Computed values

With LDA, we obtain for Bi2 In1 Te4 (R-3m, #166) a density of 7.92 g/cm³, an energy above competing phases of 18 meV/atom and a states at Fermi level of 0.53 per eV per atom.
With B3LYP, we obtain for Ca7 O32 Pb1 Zn24 (P1, #1) a density of 4.89 g/cm³ and an energy above competing phases of 91 meV/atom.
Calculations on ordered Ba0.8Sr0.2O (I4/m, #87) with r²SCAN yield a density of 5.81 g/cm³, an energy above competing phases of 15 meV/atom and a cohesive energy of 5.19 eV/atom.
Calculations on Co2 Cu3 (R-3m, #166) with r²SCAN yield a density of 9.09 g/cm³, an energy above competing phases of 105 meV/atom, a cohesive energy of 4.13 eV/atom and a states at Fermi level of 0.50 per eV per atom.
With r²SCAN, we obtain for As1 Sc5 Se4 (Immm, #71) a density of 5.01 g/cm³, an energy above competing phases of 20 meV/atom, a cohesive energy of 5.10 eV/atom and a states at Fermi level of 0.54 per eV per atom.
Calculations on Ba7 Ga32 O56 Sr1 (C2, #5) with r²SCAN yield a density of 4.85 g/cm³, an energy above competing phases of 22 meV/atom and a cohesive energy of 5.06 eV/atom.
Calculations on SrHCl (P4/nmm) with r²SCAN yield a density of 3.51 g/cm³, an energy above competing phases of -49 meV/atom and a cohesive energy of 3.63 eV/atom. Experiment gives SrHCl (P4/nmm) a density of 3.52 g/cm³ (PbFCl type).
Calculations on Ba2NCl (R-3m) with r2SCAN+rVV10 yield a density of 4.93 g/cm³, an energy above competing phases of -54 meV/atom and a cohesive energy of 4.30 eV/atom.